DFT results

AsGa3In28O48 (No. 2) | r2SCAN | ρ_calc: 6.93 g cm⁻³ | E_hull (compound itself excluded from the hull): 33 meV/atom | atomization energy per atom: 4.51 eV/atom